Task: estimate the DFT (PBE) result for RbFeO2 (rubidium iron oxide) [Pnma].
Answer: net magnetization 0.00 μ_B/atom

Q: What does r²SCAN+rVV10 give for TlAgTe2 (thallium silver telluride) [P4/nmm]?
A: The bulk modulus is 35 GPa.

Task: estimate the DFT (PBE) result for intermetallic Ti3Mo2Al3 [Pn-3m].
Answer: crystallographic density Dx 5.46 g/cc, energy relative to competing phases 172 meV/atom, atomization energy per atom 5.01 eV/atom and DOS(EF) 1.16 per eV per atom

Q: What does r²SCAN+U give for LiUOsO6 [R3]?
A: The formation energy from the elements is -2.24 eV/atom.

Q: What does r²SCAN+U give for Na2Mn2As2O7(AsO4) [P1]?
A: The net magnetization is 0.00 μ_B/atom.

Q: What does r²SCANh give for KAs3O4Cl2 [P1]?
A: The computed VBM–CBM gap is 4.68 eV.

Task: estimate the hybrid DFT (HSE06) result for LiMgAlF6 [P312].
Answer: computed Eg^dir 10.20 eV and crystallographic density Dx 3.28 g/cc

Task: estimate the r²SCAN fit to orders result for Sr3Ir2O9 (strontium iridium oxide) [R-3m] (transition: Néel).
Answer: θCW (fit to energies of magnetic configurations) -834 K

Q: What does r²SCAN+U give for LiUNbO6 (lithium uranium niobium oxide) [P2_1/c]?
A: The net magnetization is 0.00 μ_B/atom.

Q: What does hybrid DFT (HSE06) give for Lu3Al5O12 garnet?
A: The computed VBM–CBM gap is 6.63 eV.
In the lab, it shows a band gap of 7.0 eV (garnet).

Task: estimate the DFT (r2SCAN) result for NiV3S6 [P-1].
Answer: V/N 16.7 Å^3/atom

Q: What does r²SCAN+rVV10 give for CsCuCdSe2 (cesium copper cadmium selenide) [I-4m2]?
A: The crystallographic density Dx is 5.84 g/cc, the energy relative to competing phases is 42 meV/atom and the atomization energy per atom is 3.14 eV/atom.

Q: What does DFT (r2SCAN) give for La2GaPS6 [Pc]?
A: The V/N is 23.6 Å^3/atom.

Task: estimate the DFT (r2SCAN) result for CuUN2 (copper uranium nitride) [R-3m].
Answer: V/N 15.4 Å^3/atom

Task: estimate the optB86b-vdW result for SnP2Se6 [R3].
Answer: formation energy from the elements -0.14 eV/atom

Task: estimate the r²SCAN+rVV10 result for HgAu2SnTe4 (mercury gold tin telluride) [Pc].
Answer: V/N 32.7 Å^3/atom

Task: estimate the r²SCAN+rVV10 result for ordered CsI0.75Cl0.25 [P4/mmm].
Answer: net magnetization 0.00 μ_B/atom

Q: What does DFT (r2SCAN) give for La2CuTiO6 [P21/c]?
A: The E(lowest non-FM order) − E(FM) is -110 meV per magnetic atom.

Q: What does DFT (PBE) give for Mn2WSi (manganese tungsten silicide) [Fm-3m]?
A: The elastic shear modulus is 132 GPa and the Young's modulus is 341 GPa.

Task: estimate the DFT (r2SCAN) result for Ba2Ca2Mn3O9 (barium calcium manganese oxide) [Imm2].
Answer: computed Eg^dir 1.27 eV

Task: estimate the DFT (PBE) result for EuGdAlO4 [I4mm].
Answer: V/N 12.2 Å^3/atom

Q: What does r²SCAN+rVV10 give for NaZnAuS2 (sodium zinc gold sulfide) [Pccm]?
A: The crystallographic density Dx is 5.47 g/cc, the energy relative to competing phases is 83 meV/atom and the atomization energy per atom is 3.31 eV/atom.

Q: What does DFT (PBE) give for Cs2BaI4 (cesium barium iodide) [Fd-3m]?
A: The crystallographic density Dx is 3.22 g/cc, the energy relative to competing phases is 70 meV/atom and the atomization energy per atom is 2.84 eV/atom.
Measurements on Cs2BaI4 (phase not stated) find a density of 4.5 g/cm³ (Eu-doped).

Task: estimate the r²SCAN+D4 result for 1T-SiTe2 [P-3m1].
Answer: V/N 28.1 Å^3/atom

Task: estimate the r²SCAN+U+rVV10 result for K2Mo2O5(C2O4)2·2H2O [P21/c].
Answer: net magnetization 0.00 μ_B/atom

Task: estimate the DFT (PBE) result for AuScO2 (gold scandium oxide) [P6_3/mmc].
Answer: formation energy from the elements -2.21 eV/atom

Q: What does DFT (r2SCAN) give for CrReB [Ima2]?
A: The V/N is 10.5 Å^3/atom.

Q: What does r²SCAN+U+rVV10 give for Cs3W2NCl10 [I4/mmm]?
A: The V/N is 30.0 Å^3/atom.

Q: What does DFT (r2SCAN) give for NaSrOsTcO6 [P2_1]?
A: The formation energy from the elements is -1.93 eV/atom.

Task: estimate the DFT (r2SCAN) result for LaTaRu4Ge3 [I4mm].
Answer: net magnetization 0.00 μ_B/atom

Q: What does hybrid DFT (HSE06) give for GdY2H5 [I-4m2]?
A: The computed VBM–CBM gap is 0.00 eV.

Task: estimate the HSEsol result for KLu2InTe4 (potassium lutetium indium telluride) [C2/m].
Answer: formation energy from the elements -1.30 eV/atom